Computed values

| Crystal | Space group | Theory | Energy width W of the d bands nearest the Fermi level [eV] | Dominant hopping parameter t for the frontier d bands [eV] | Energy spread of the frontier d-orbital levels [eV] |
|---|---|---|---|---|---|
| barium cobalt tungsten oxide Ba2CoWO6 | Fm-3m | GGA-PBEsol | 1.88 | 0.129 | 0.93 |